r²SCAN+rVV10 gives the reaction O-H* + HfCp(NMe2)3 → O-Hf(C5H5)(NMe2)2* + HNMe2 (HfCp(NMe2)3 = (cyclopentadienyl)tris(dimethylamido)hafnium) at a full inhibitor layer of 2,2,6,6-tetramethyl-3,5-heptanedione (enol) (bound by Hthd + OH* → C11H19O2* + H2O; 1.7 per nm²), less one molecule per cell, on a-HfO₂ with a surface OH coverage of 6.7 per nm² (1.19 nm² cell) (remark: one patch of a glass that a learned potential made) a length of the reacting H–N bond in the transition-state structure of 1.92 Å, a length of the reacting Hf–O bond in the transition-state structure of 2.37 Å, a length of the reacting O–H bond in the transition-state structure of 0.98 Å and a length of the reacting Hf–N bond in the transition-state structure of 2.17 Å.